{"formula": "Hf6AlGaN2", "sg": "Amm2", "xc": "r2SCAN meta-GGA", "calculated density [g/cm³]": 12.12, "average nearest-neighbour interatomic distance [angstrom]": 2.351, "length of lattice vector a [angstrom]": 8.754, "unit-cell parameter b [angstrom]": 3.316, "c-axis length [angstrom]": 11.29, "mean distance between the hafnium site and the 2 closest atoms [angstrom]": 2.241}
{"formula": "B7N3Sb2As2", "sg": "P1", "xc": "PBEsol+D3", "direction-averaged hole mass mh (harmonic mean) [m_e]": 0.420}
{"formula": "IrGe", "sg": "F-43m", "xc": "SCAN", "remark": "doubtful: it includes the strain energy of another functional's geometry", "energy per atom referenced to the Pnma structure [meV/atom]": 524.5}
{"formula": "Mg2Mo3O8", "sg": "C2/m", "xc": "HSE06 hybrid DFT", "remark": "doubtful", "calculated energy band gap [eV]": 0.36}